Task: estimate the PBEsol result for L10 FeNi.
Answer: formation energy -0.05 eV per atom

Q: What does SCAN give for Ge2Sc2Se5 (P-3m1, trigonal) (remark: doubtful: it includes the strain energy of another functional's geometry)?
A: The formation energy is -1.09 eV per atom.

Task: estimate the revTPSS result for AlGaO6Sc2 (Cm, monoclinic) (remark: doubtful: it includes the strain energy of another functional's geometry).
Answer: formation energy -2.91 eV per atom

Task: estimate the PET-OMat-S (machine-learned potential) result for AlMoTi2 (Fm-3m, cubic).
Answer: formation energy -0.32 eV per atom

Q: What does r2SCAN give for a sheet of 1T-TiTe2 (P-3m1) (1 layer) (remark: doubtful: it includes the strain energy of another functional's geometry)?
A: The formation energy is -0.81 eV per atom.

Q: What does PET-OMat-S (machine-learned potential) give for Mo2TaW (P2/m, monoclinic)?
A: The formation energy is -0.09 eV per atom.

Q: What does rSCAN give for Hf5N4Zr (Pm, monoclinic) (remark: doubtful: it includes the strain energy of another functional's geometry)?
A: The formation energy is -1.70 eV per atom.

Task: estimate the PBE result for brannerite CdO6V2 (remark: doubtful: it includes the strain energy of another functional's geometry).
Answer: formation energy -2.06 eV per atom